DFT results

amorphous Ga2O3, O atom (bonded to 3 Ga; 2.78 Å from the defect) at interstitial H (charge -1; as H on metal; nearest metals Ga at 1.6 Å, Ga at 1.8 Å, Ga at 2.8 Å, Ga at 2.9 Å and Ga at 3.0 Å) by DFT (r2SCAN) (remark: not checked against measurements; a learned potential made the glass; usually not the lowest form at this charge; without the cell's charged background, about 0.2 eV higher per unit of positive charge; with the core hole its sign may differ) -> initial-state O 1s core-level binding energy shift relative to the O average in the defect-free film 0.44 eV, initial-state chemical shift of the O 1s XPS binding energy from the same atom's defect-free value -0.20 eV
aqueous TaO(OH)2-OTaO(OH)2 + HF2⁻ reaction (Ta–O cleavage, Ta2O5 cluster model), 1 M etchant, 6 more waters treated explicitly, bond from the metal to the incoming group forms first by PBE0-D3(BJ)/SMD//B3LYP-D4 (remark: this method missed its lab check; no saddle was found, so a constrained structure stands in for it; includes the metal's uptake of water; the metal may hold too few waters; forms with a further bridge, which can be much lower, were left out) -> Gibbs free energy of the fourth transition state (Ta-O bond cleavage) relative to the separated reactants at 25 °C -82.1 kJ mol⁻¹
homogeneous gas-phase protolytic reaction between Ta(CH3)2Cl2I and HI producing Ta(CH3)Cl2I2 and CH4 by ωB97M-V//ωB97X-D3(BJ) (remark: this method missed its lab check on activation energies) -> singlet TS enthalpy relative to isolated reactants (T = 298 K) 41.4 kJ mol⁻¹
HfN (space group Fm-3m, cubic), C interstitial, other low-lying configuration, C substitutes for a kicked-out N, 1 N nearest neighbours, distorted N sublattice, 0.01 Å off the nearest ideal N site by DFT (r2SCAN) -> partial charge on carbon from Bader analysis -1.27 e, V_Bader(C) 10.8 Å³
bilayer of SnSSe (S-Sn-Se from the bottom) with its upper layer shifted 7/12 of the cell's long diagonal from AbC CbA stacking, sites lettered from the bottom, anions in capitals, AbC AcB is at 1/3 by r2SCAN+rVV10 (remark: not checked against measurements) -> E − E(AbC AcB) 6.24 meV per unit cell, interlayer distance between facing atomic planes 3.157 Å, change in electrostatic potential from the bottom vacuum to the top vacuum 538.8 mV
amorphous InGaZnO_x (In/Ga/Zn molar ratio 1/1/2), Zn atom (neighbours O at 1.87, 1.91 and 1.96 Å; nearest metal Ga at 3.02 Å; 2.51 Å from the defect) at an O vacancy with one H 2.2 Å away (charge 0; as H on metal; the missing O was bonded to 2 Ga and 1 Zn; the metals nearest to the vacant site are Ga at 1.9 Å, Zn at 2.5 Å, Ga at 2.7 Å, Zn at 3.1 Å and Zn at 3.2 Å) by HSE06 on r2SCAN geometries (remark: not checked against measurements; a learned potential made the glass; the isotropic part lacks core polarization; this form is never the stable one in HSE06) -> isotropic part of the ⁶⁷Zn hyperfine interaction 22.1 MHz, ⁶⁷Zn hyperfine coupling A_xx (smallest-magnitude principal value) 18.9 MHz, ⁶⁷Zn hyperfine principal value (intermediate in magnitude) 20.3 MHz, ⁶⁷Zn hyperfine tensor eigenvalue of greatest magnitude 27.1 MHz
AlOs (space group Pm-3m, cubic), vacancy-mediated migration of Zr, Al-site substitutional–vacancy pair, vacancy also on the Al site by DFT (r2SCAN) (remark: not checked against measurements; an upper bound; activation energies built on it missed their lab check) -> activation energy for migration in three dimensions 4.20 eV, energy of the highest solute–vacancy exchange transition state above the lowest-energy solute–vacancy pair 4.16 eV
pristine β-Si3N4(0001), surface Si atom (bonded to 3 N, and to Xe of the adsorbate; 0.4 Å below the adsorbate-free surface's top heavy atom) beside reacted XeF2 (split into Xe (on Si) and 2 × F (on Si)), θ = 0.67 nm⁻² by r2SCAN+rVV10 (remark: the surface is metastable, as it has a lower form; other products may be lower) -> Si-N bond length (min) 1.61 Å, longest Si–N bond length 1.76 Å, distance from surface Si to the bonded Xe atom of the adsorbate 2.86 Å